Computed values

## monoclinic BiRbCs₂F₆ (P2₁/c, No. 14)
r²SCAN results
magnetic moment: 0.00 μB/atom

## orthorhombic Tl₂O₅C (Cmcm, No. 63), (001) slab
r2SCAN+rVV10 results
γ_surf: 0.94 J/m2

## Cd incorporated into Ga₃₂In₄N₃₆
VASP (PBE+U) results
log10(c_p): -5.65 cm³/s
emission energy: 1.95 eV

## tetragonal BiRh₂RbSb (I4mm, No. 107), (001) slab, terminated at a different atomic plane
GGA-PBE results
γ_surf: 0.26 J/m2

## YAlF6 (R-3m)
r²SCAN results
volume: 10.5 Å^3/atom

## CaThBi4 (Cmcm)
r2SCAN+rVV10 results
magnetic moment: 0.00 μB/atom

## orthorhombic Pb₂Ag₂MgTh (Pmn2₁, No. 31)
r²SCAN results
theoretical density: 9.71 g/cc
energy above the lowest-energy combination of other phases: 120 meV per atom
E_coh per atom: 3.34 eV/atom
total density of states (TDOS) at E_F: 0.21 per eV per atom

## WSe₂ grown at 1000 °C (anion share 0.75) with Nb at a doping level of 10^20.6 cm⁻³
Our DFT code (r2SCAN) results
log10 of the free hole concentration p in cm⁻³: 20.60
acceptor transition level relative to the VBM: 0.0823 eV
dopant supersaturation: -0.267 eV

## orthorhombic AuPd₃H₂ (Cmmm, No. 65)
r2SCAN+rVV10 results
theoretical density: 12.88 g/cc
energy above the lowest-energy combination of other phases: 39 meV per atom
E_coh per atom: 3.71 eV/atom
total density of states (TDOS) at E_F: 0.27 per eV per atom

## tetragonal Th₃O₄Se₂ (I4/mmm, No. 139)
HSE results
calculated smallest valence-to-conduction band separation at the same k-point: 2.03 eV

## hexagonal PdLaP (P6₃/mmc, No. 194)
r²SCAN results
theoretical density: 7.24 g/cc
energy above the lowest-energy combination of other phases: -82 meV per atom
E_coh per atom: 5.25 eV/atom
total density of states (TDOS) at E_F: 0.16 per eV per atom

## rhombohedral CoKS₂ (R-3m, No. 166), (10-11) slab, spin polarization neglected
r2SCAN+rVV10 results
γ_surf: 0.64 J/m2

## tetragonal PtLaGe₃ (I4mm, No. 107)
GGA-PBE results
volume: 20.7 Å^3/atom

## monoclinic MoMgO₃ (C2/m, No. 12), (110) slab
r²SCAN results
ionization potential (IP): 4.12 eV

## hexagonal OsRe₄TiN₂ (P-6m2, No. 187)
GGA-PBEsol results
theoretical density: 17.54 g/cc
total density of states (TDOS) at E_F: 0.57 per eV per atom

## TlCl2 (I41/a)
r2SCAN+rVV10 results
theoretical density: 4.99 g/cc
energy above the lowest-energy combination of other phases: 10 meV per atom
E_coh per atom: 2.70 eV/atom
observed: density 4.64 g/cm³ (scheelite type)